DFT results

* scandium nickel silicide (Sc2NiSi3) (Fmmm, No. 69): DFT-r2SCAN mass per unit volume 3.97 g cm⁻³, formation energy ΔEcp relative to the most competing phases 30 meV/atom, cohesive energy per atom 5.22 eV atom⁻¹, density of states at the Fermi level 0.46 per eV per atom